We ran r2SCAN+rVV10 on erbium-doped wurtzite GaN (25% of cation sites) (stress-free, one quasi-random Ga36Er12N48 cell) (remark: not checked against measurements) and found that its lattice constant a is 3.330 Å and its lattice constant c is 5.260 Å.

When a freestanding (0001)-oriented film of wurtzite GaN (P63mc, 5 cation layers thick) (bare) is calculated with r2SCAN+rVV10 (remark: not checked against measurements; unsure, as the film's gap is nearly or fully closed in r2SCAN+rVV10; only metastable; rough), the energy of a triplet state above the singlet is 1.2 eV.

When a surface Mo atom (bonded to 2 O and 10 Mo, and to Cl of the adsorbate; 1.1 Å below the adsorbate-free surface's top heavy atom; one of 2 alike) beside reacted Cl2 (split into 2 × Cl (on Mo)) on p(2×1)-O/Mo(110) (0.5 ML, threefold hollow) (coverage 0.89 per nm²) is calculated with r2SCAN on r2SCAN+rVV10 geometries (remark: other products may be lower), the Bader charge of Mo (ground state) is 0.73 e and the Bader charge of Mo (with the core hole, counting its charge) is 0.27 e.

When rutile-structured TiO2 with 2 aluminum substituted for titanium and 1 missing oxygen atom per 8 formula units (lowest arrangement found, (110) film clamped to the lattice of MoO2, space group P1, the ideal rutile cell's axes a ≤ b) is calculated with PBEsol (remark: the same calculation in PBEsol on the r2SCAN+rVV10 structure missed its lab check), the optical permittivity along a is 5.22, the optical permittivity along b is 5.20 and the optical permittivity along c is 6.40.

We ran HSE06 ΔSCF on r2SCAN geometries on an O atom (neighbours In at 2.06 Å (which has 5 O), In at 2.07 Å (6 O), In at 2.12 Å (6 O)) in In2O3 with an amorphous structure (defect-free, quenched sample 4) (remark: not checked against measurements; a learned potential made the glass) and found that its core-level O 1s binding-energy shift (relative to its element's mean in the defect-free film) is -0.49 eV.

We ran r2SCAN-D4//ωB97X-D3(BJ) on the gas-phase dissociation TiClBr3 → TiBr3 + Cl (remark: not checked against measurements) and found that its bond dissociation energy at 0 K is 4.16 eV.

When a near-interface O vacancy in SiO2/4H-SiC(1-100) (1.2 Å into the amorphous SiO2 from interface 2, at a site bonded to 2 Si) is calculated with TASK (remark: one site in one model; the same calculation in HSE06 missed its lab check), the effective correlation energy U (charge +1) is -0.14 eV.

When the elementary step Al(CH3CH(CH2)CH3)3Cl* + Rh(CO)2* → Al(CH3CH(CH2)CH3)2Cl* + Rh(CH3CH(CH2)CH3)(CO)2* on the mixed Al/Rh termination of RhAl(110) is calculated with rev-vdW-DF2, the Al-C distance in the transition state (breaking bond) is 2.34 Å, the C-Rh distance in the transition state (forming bond) is 2.23 Å, the magnitude of the transition state's imaginary frequency (rigid slab) is 96 cm-1, the net Bader charge on the adsorbate in the transition state is -1.41 e and the zero-point correction to the forward barrier is 0.10 eV.

We ran r2SCAN on Heusler Cu2ZrAl (r2SCAN structure) and found that its ballistic conductance per area (across the (001) plane) is 0.566 ×10¹⁵ S/m², its ballistic conductance per area (across the (110) plane) is 0.604 ×10¹⁵ S/m² and its ballistic conductance per area (across the (111) plane) is 0.642 ×10¹⁵ S/m².

When an O atom (neighbours Zn at 2.05 Å (which has 4 O), In at 2.14 Å (5 O), In at 2.17 Å (6 O), In at 2.27 Å (5 O); 2.54 Å from the defect) at an O vacancy (charge 0; the missing O was bonded to 3 In and 1 Zn; nearest metals In at 1.7 Å, In at 2.1 Å, Zn at 2.4 Å, In at 2.7 Å and Zn at 3.1 Å) in amorphous In-Ga-Zn oxide (In:Ga:Zn = 4:2:3) is calculated with LAK ΔSCF on r2SCAN geometries (remark: not checked against measurements; a learned potential made the glass; it may ionize in a larger cell), the core-level O 1s binding-energy shift (relative to its element's mean in the defect-free film) is -0.42 eV.

When the gas-phase dissociative electron attachment e⁻ + BMe3(NCMe) → BMe2(NCMe)⁻ + CH3 (NCMe: acetonitrile) is calculated with ωB97M-V//ωB97X-D3(BJ) (remark: not checked against measurements), the thermochemical threshold energy at 0 K is 1.85 eV.

We ran ωB97M-V//r2SCAN+rVV10 on the etch step *Ga + *AsH2 + HCl(g) → *Ga-Cl + AsH3(g) (HCl turning AsH2 into AsH3; once the site has reacted with 1 HCl) on GaAs(110), with one OH on each top Ga and one H on each top As (1.35 nm² cell) (remark: not checked against measurements; a barrierless path may exist; a better way to the gas may need less; a higher saddle may lie on the way; a lower path may exist; a surface atom is also pulled from its site; other bonds change too; the saddle covers only a later part of the step; the surface is metastable, as it has a lower form) and found that its overall barrier (largest rise from any state to a later one, desorption included) is 0.73 eV.

We ran LC-ωPBE-D3(BJ)/SMD//B3LYP-D4 with no outer waters and a literature proton hydration energy on the formation of the [In(C6H5O7)(OH)(H2O)2]⁻ anion by H⁺ release from aqueous [In(C6H5O7)(H2O)3] (ligand, in any protonation state: citrate) (remark: the same calculation in ωB97M-V/SMD missed its lab check; the method's mean absolute error on like measurements is 4.1 log units) and found that its pKa at 25 °C is 5.9.

When orthorhombic TiSnSb (space group Fddd) (r2SCAN structure, axes a < b < c) is calculated with HSE06 + Boltzmann transport with a constant mean free path (remark: not checked against measurements), the transverse orbital magnetoresistance Δρ/ρ (averaged over three axes, with field times mean free path at 100 T nm) is 2.0 %, the transverse orbital magnetoresistance Δρ/ρ (averaged over three axes, with field times mean free path at 1000 T nm) is 54 %, the longitudinal orbital magnetoresistance Δρ/ρ (averaged over three axes, with field times mean free path at 100 T nm) is 0.86 % and the longitudinal orbital magnetoresistance Δρ/ρ (averaged over three axes, with field times mean free path at 1000 T nm) is 15 %.

We ran PBEsol on a vacancy–N defect pair (V_O–N_O) in rocksalt MgO (in the lowest form on its migration path) (remark: a rival form or path lies close; not checked against measurements) and found that its lowest principal value of the elastic dipole (positive if it expands the crystal) (charge +1, Fermi level at the valence band top) is 5.1 eV, its middle principal value of the elastic dipole (positive if it expands the crystal) (charge +1, Fermi level at the valence band top) is 8.1 eV and its highest principal value of the elastic dipole (positive if it expands the crystal) (charge +1, Fermi level at the valence band top) is 8.5 eV.

We ran LAK on r2SCAN geometries on a Ga atom (bonded to 5 O; 3.37 Å from the defect) at an O vacancy holding two H (charge +2; as one H on metal and a hydroxyl; the missing O was bonded to 2 Ga and 2 Zn; nearest metals Ga at 1.8 Å, Zn at 2.2 Å, Ga at 2.3 Å, Zn at 2.5 Å and Ga at 3.2 Å) in a-GaZnO (Ga:Zn = 5:1) (remark: such values missed their lab check; a learned potential made the glass) and found that its quadrupole coupling C_Q of ⁷¹Ga is -17.7 MHz.

We ran transition-state theory on optB88-vdW//r2SCAN+rVV10 on the reaction O-H* + Ru(tmm)(CO)3 → O-Ru(CO)3(tmm·H)* (Ru(tmm)(CO)3 = tricarbonyl(trimethylenemethane)ruthenium) on a-Al2O3 with a surface OH coverage of 7.2 per nm² (1.11 nm² cell, gas at 10 Pa) (remark: r2SCAN+rVV10 missed its lab check on sticking probabilities; a lower path may exist; one patch of a glass that a learned potential made; the product can fall back, so it assumes a further step that takes 1 s; the slab has a lower form; with estimated vibrations) and found that its log10 of the net rate per site in s⁻¹, ignoring competing reactions (150 °C) is -8.1, its log10 of the net rate per site in s⁻¹, ignoring competing reactions (250 °C) is -9.3, its log10 of the net rate per site in s⁻¹, ignoring competing reactions (350 °C) is -10.0 and its log10 of the net rate per site in s⁻¹, ignoring competing reactions (450 °C) is -10.6.

When the gas-phase silylation Ru(dmpd)2 + SiH4 → Ru(SiH3)(dmpd) + Hdmpd (Hdmpd: 2,4-dimethyl-1,3-pentadiene, dmpd: 2,4-dimethylpentadienyl) is calculated with transition-state theory with Eckart tunneling on ωB97M-V//ωB97X-D3(BJ) (remark: not checked against measurements; in ωB97M-V at 300 °C it's limited by the products' separation, so only an upper bound; part of the path wasn't followed, so the barrier may be higher), the log10 of the reaction probability per collision (100 °C, high-pressure limit) is -21.7, the log10 of the reaction probability per collision (200 °C, high-pressure limit) is -16.1, the log10 of the reaction probability per collision (300 °C, high-pressure limit) is -12.5 and the log10 of the reaction probability per collision (400 °C, high-pressure limit) is -10.0.

We ran HSE06 (partly with r2SCAN force constants) + T-matrix and Boltzmann transport on O on P's site in zinc-blende AlP (space group F-43m) (charge +1, O relaxed off the site, no free-carrier scattering, 1e20 defects/cm³) (remark: the same calculation in r2SCAN missed its lab check on dopants that give free carriers; the defect's scattering is probably a little low) and found that its mean phonon-defect scattering rate (1 THz) is 0.17 ns⁻¹, its mean phonon-defect scattering rate (1.5 THz) is 1.1 ns⁻¹, its mean phonon-defect scattering rate (2 THz) is 4.6 ns⁻¹, its mean phonon-defect scattering rate (3 THz) is 57 ns⁻¹, its mean phonon-defect scattering rate (4 THz) is 86 ns⁻¹ and its mean phonon-defect scattering rate (6 THz) is 110 ns⁻¹.

We ran HSE06 on Rh2Ge (space group Pnma) (r2SCAN structure, axes b < a < c) and found that its ballistic conductance per area (across the (111) plane) is 0.443 ×10¹⁵ S/m².

When the gas-phase dissociative electron attachment e⁻ + GeCl2(NMe2)2 → GeCl2(NMe2) + NMe2⁻ is calculated with B2GP-PLYP-D3(BJ)//ωB97X-D3(BJ) (remark: not checked against measurements), the thermochemical threshold energy at 0 K is 2.60 eV.

When an O atom (bonded to 2 In and 2 Zn; 2.51 Å from the defect) at an O vacancy holding two H (charge +2; as one H on metal and a hydroxyl; the missing O was bonded to 1 In, 1 Ga and 2 Zn; nearest metals In at 1.8 Å, Zn at 2.0 Å, Zn at 2.2 Å, Ga at 2.4 Å and Zn at 3.6 Å) in a-In–Ga–Zn–O with cation ratio In:Ga:Zn = 2:1:1 is calculated with r2SCAN (remark: not checked against measurements; a learned potential made the glass; without the cell's charged background, about 0.2 eV higher per unit of positive charge; with the core hole its sign may differ), the initial-state O 1s binding-energy shift (relative to its element's mean in the defect-free film) is 0.45 eV and the initial-state O 1s binding-energy shift (relative to the same atom without the defect) is 0.36 eV.

We ran transition-state theory on r2SCAN+rVV10 on the reaction Hf(MeCp)2Me(OMe) → C14H19HfO* + H* (by C-H scission; Hf(MeCp)2Me(OMe) = methoxo(methyl)bis(methylcyclopentadienyl)hafnium) at a full inhibitor layer of butanethiol (bound by BuSH → C4H9* + S* + ½ H2; 2.7 per nm²) on bare W(110) slab (1.48 nm² cell, gas at 10 Pa) (remark: not checked against measurements; with estimated vibrations) and found that its Arrhenius activation energy of the reaction from the adsorbed state (250 °C) is 1.16 eV, its log10 of the prefactor of the reaction from the adsorbed state in s⁻¹ (250 °C) is 10.7, its log10 of the rate constant of the reaction from the adsorbed state in s⁻¹ (250 °C) is -0.5, its log10 of the reverse rate constant in s⁻¹ (250 °C) is 4.8 and its log10 of the reaction probability per collision (250 °C) is -11.5.

We ran ωB97M-V/SMD//B3LYP-D4 on the intermediate in the aqueous cleavage of the Si-Si bond of Si(OSiH3)(SiH3)(OH)-SiH3 (a cluster model of silicon with oxygen) by HF (3 further explicit waters, etchant at 1 mol/L, associative path; at this point: adduct) and found that its Si-Si Wiberg bond order (bond to the leaving group) is 0.90, its intrinsic atomic orbital charge on the central Si is 1.13 e, its intrinsic atomic orbital charge on the leaving Si is 0.30 e and its Si-F Wiberg bond order (new bond) is 0.41.